[RPBE//rev-vdW-DF2] SiHBr(ads) → SiH(ads) + Br(ads) on Si-terminated tetragonal MoSi2(112) (remark: not checked against measurements; the surface itself rearranges): ΔE of reaction with adsorbates at infinite separation = -0.38 eV